Calculated properties

Ba<sub>2</sub>ZnUO<sub>6</sub> (space group Fm-3m, cubic) by HSE06 => theoretical minimum direct energy gap 3.734 eV
LiCuSO<sub>4</sub> (space group I-4, tetragonal) by B1WC => theoretical minimum direct energy gap 3.820 eV
CaInCl<sub>3</sub> (space group R3m, rhombohedral) by QSGW => theoretical minimum direct energy gap 6.728 eV
Sr<sub>3</sub>Mg<sub>2</sub>Ag<sub>2</sub>Sb<sub>4</sub> (space group P-3m1, trigonal), at the lattice parameters of Sr<sub>3</sub>Mg<sub>2</sub>Ag<sub>2</sub>As<sub>4</sub> by HSE06 => theoretical minimum direct energy gap 1.378 eV